Simulation summary

r2SCAN+rVV10 run on ordered In0.9375Ga0.0625N [I-43m] finished: computed band gap = 0.00 eV
HSE06 hybrid DFT run on Ho8Ga15Sb [P-6m2] (remark: 4f levels left out) finished: computed band gap = 0.00 eV
HSE06 hybrid DFT run on BiSbO3 [P21/c] finished: computed band gap = 3.37 eV
r2SCAN meta-GGA run on LiPa3O8 [I4/mmm] finished: computed band gap = 3.00 eV
HSE06 with spin-orbit coupling run on chalcopyrite-type ZnSiP2 finished: computed band gap = 1.98 eV; vs lab value: band gap = 2.1 eV (chalcopyrite)
HSE06 hybrid DFT run on Mg4Zn2As2Te3 [I-4m2] finished: computed band gap = 1.07 eV
r2SCAN+rVV10 run on Ag3TaSe4 [P-43m] finished: computed band gap = 1.85 eV
r2SCAN+rVV10 run on GdAg14Cd6GaSn6Te14Se14 [C2] finished: computed band gap = 0.21 eV
r2SCAN meta-GGA run on GdBO3 [C2/c] finished: computed band gap = 4.89 eV
HSE06 hybrid DFT run on HfTa2N [P4/nmm] finished: computed band gap = 0.00 eV
r2SCAN+rVV10 run on Sr3N8 [P4/mmm] finished: computed band gap = 0.20 eV
HSE06 hybrid DFT run on CaLu4ZrN6 [C2/m] finished: computed band gap = 0.99 eV